Computed values

Q: What does TASK give for extra H atom at an interstitial site near the amorphous Al2O3/amorphous In3GaZn2O8 interface (z = 5.8 Å into a-Al2O3 (z = 0 at interface 1), nearest bonded atoms 1 O at q = +1 and 2 Al at q = -1) (remark: one site in one model; a metastable level in HSE06; its depth differs with its charge; the same calculation in HSE06 missed its lab check)?
A: The transition level above valence band of amorphous In3GaZn2O8 (0/-1) is 1.03 eV.

Task: estimate the TASK result for extra H atom at an interstitial site near the amorphous HfO2/amorphous In3GaZn2O8 interface (z = 6.3 Å into a-In3GaZn2O8 (z = 0 at interface 1), nearest bonded atoms 1 O at q = +1 and 2 In at q = -1) (remark: one site in one model; one charge is only metastable; the glass itself may hold the carrier; its depth differs with its charge; the same calculation in HSE06 missed its lab check).
Answer: transition level above valence band of amorphous In3GaZn2O8 (+1/-1) 2.34 eV